RuN2 in Pnnm, Au substituting for Ru, 1 in 8 by optB86b-vdW (remark: doubtful: it includes the strain energy of another functional's geometry) → substitution energy 2.4 eV
FeRhPdZn(110) surface in F-43m, No. 216, d_slab = 8.4 Å by HSE06 hybrid DFT → work function 4.3 eV
Ga2SSe2(010) surface in Cm, No. 8, d_slab = 9.4 Å by r2SCAN meta-GGA → surface energy 0.4 J/m2
Pu2Pt2In(100) surface in P4/mbm, No. 127, d_slab = 7.6 Å by r2SCAN meta-GGA (remark: not the ground state) → net moment 2.2 μB/atom
ZrGa2Al in I-4m2, No. 119 by DFT (PBEsol) → volume 17 Å³/atom
wurtzite ZnS in P63mc, No. 186, vanadium incorporated on the zinc sublattice, 1 out of 24 by DFT (PBEsol) → calculated gap between filled and empty levels 0.000 eV
ZnWN2 in P63/mmc, (11-20) surface, 7.2 Å film by mBEEF (remark: doubtful: it includes the strain energy of another functional's geometry) → surface energy 2.5 J/m2
CsCl-type RuSi in Pm-3m, No. 221, point defect Cu(Ru), 1 out of 16 by DFT (PBEsol) → substitution energy 2.5 eV